compound	system	functional	remark	result
(0001)-oriented β-Si3N4 with 6.0 NH2 and 6.0 NH surface species per nm²	band of the rock of CH3 bonded to N (mixed with the rock of CH3 bonded to C; the higher in wavenumber of 2 such; 3 modes per cell) at the reacting site after the step N-H* + Hf(NEtMe)4 → N-Hf(NEtMe)3* + HNEtMe, 1.5 nm² supercell	rev-vdW-DF2	such values missed their lab check in r2SCAN+rVV10; the product may have lower forms	intensity-weighted band centre (harmonic) 1193 cm⁻¹
SiO2 glass	one CH4 molecule, at rest in the lowest-energy site of one cell, centered 3 Å from the nearest atom of the pristine glass, shortest contact H–O 2.44 Å	r²SCAN+rVV10	a learned potential made the glass	harmonic wavenumber ν̃ of the 13th highest guest mode in a rigid glass matrix 170 cm⁻¹; harmonic wavenumber ν̃ of the 14th highest guest mode in a rigid glass matrix 120 cm⁻¹; harmonic wavenumber ν̃ of the 15th highest guest mode in a rigid glass matrix 80 cm⁻¹